DFT results

| Compound | System | Method | Remark | Result |
|---|---|---|---|---|
| bare (100) face of TiN | reaction C6H18NSi2* → CH3* + C5H15NSi2* at a full inhibitor layer of hexamethyldisilazane (bound by SiMe3(NHSiMe3) → Si2C6H18N* + ½ H2; 1.7 per nm²), slab cell with a surface area of 1.78 nm² | r2SCAN+rVV10 | this method missed its lab check on layers' densities and losses; an unconfirmed saddle; the saddle may be that of another motion | activation barrier 1.55 eV |
| θ-TaN(0001), with a full layer of NH in the places of the next N | reaction Mo(CO)6 → Mo(CO)5* + CO, slab cell with a surface area of 0.89 nm² | r2SCAN+rVV10 | this method missed its lab check on barriers; a structure isn't fully relaxed | activation barrier (from the adsorbed state) 1.38 eV; transition-state energy (relative to the separated reactants) 0.91 eV |
| OH-covered wurtzite CoO(0001) (5.7 bridging OH/nm²) as a model for the native oxide on Co | reaction C2H5O* → C2H4O + H* at a full inhibitor layer of ethanol (bound by EtOH + OH* → C2H5O* + H2O; 5.7 per nm²), slab cell with a surface area of 1.40 nm² | optB88-vdW//r2SCAN+rVV10 | r2SCAN+rVV10 missed its lab check on layers' densities and losses; an unconfirmed saddle; the saddle may be that of another motion; this method nearly closes the oxide's gap | activation barrier 1.09 eV |
| bare Ru(0001) slab | reaction C2H5S* → C2H5* + S* at a full inhibitor layer of diethyl sulfide (bound by Et2S → C2H5S* + C2H5*; 2.5 per nm²), slab cell with a surface area of 1.57 nm² | optB88-vdW//r2SCAN+rVV10 | r2SCAN+rVV10 missed its lab check on layers' densities and losses | activation barrier 0.51 eV |
| bare Mo(110) slab | reaction Ta(NtBu)(NMe2)3 → Ta(NtBu)(NMe2)2* + NMe2* (Ta(NtBu)(NMe2)3 = (tert-butylimido)tris(dimethylamido)tantalum) at a full inhibitor layer of butanethiol (bound by BuSH → C4H9S* + ½ H2; 5.9 per nm²), less one molecule per cell,, slab cell with a surface area of 1.54 nm² | r2SCAN+rVV10 | not checked against measurements; from a constrained structure, not a true saddle; its electronic state is in doubt; the inhibitors move aside, over an unknown barrier | activation barrier (from the adsorbed state) 6.13 eV |
| bare Cu(100) slab | reaction [C4H9S]* + Ru(EtCp)2 → EtCp* + [C4H9S]Ru(EtCp) (Ru(EtCp)2 = bis(ethylcyclopentadienyl)ruthenium) at a full inhibitor layer of butanethiol (bound by BuSH → C4H9S* + ½ H2; 5.9 per nm²), slab cell with a surface area of 1.01 nm² | rev-vdW-DF2//r2SCAN+rVV10 | not checked against measurements; a surface atom is drawn up, over an unknown barrier; an inhibitor lifts off the surface, over an unknown barrier; crowded by its periodic images; from a constrained structure, not a true saddle | activation barrier (from the adsorbed state) 4.88 eV |
| amorphous Si3N4 with 4.3 NH2 and 4.3 NH per nm² | reaction Ru(acac)2(CO)2 → RuC12H14O6* (in which the surface's Si-N bond parts; Ru(acac)2(CO)2 = bis(acetylacetonato)dicarbonylruthenium), 2.33 nm² cell | r2SCAN+rVV10 | this method missed its lab check on barriers; its edge-sharing tetrahedra may be unusually reactive; one patch of a glass that a learned potential made; the slab has a lower form | activation barrier (from the adsorbed state) 1.43 eV; transition-state energy (relative to the separated reactants) 0.40 eV |
| non-crystalline HfO$_{2}$ with 6.7 surface OH groups per square nanometer | reaction O-H* + Hf(NMe2)4 → O-Hf(NMe2)3* + HNMe2 (Hf(NMe2)4 = tetrakis(dimethylamido)hafnium) at a full inhibitor layer of pyrrole (bound by pyrrole + OH* → C4H4N* + H2O; 3.3 per nm²), less one molecule per cell,, slab cell with a surface area of 1.19 nm² | HSE06-D3(BJ)//r2SCAN+rVV10 | not checked against measurements; one patch of a glass that a learned potential made; the top may be a constrained point on the way into the layer | activation barrier (from the adsorbed state) 0.36 eV |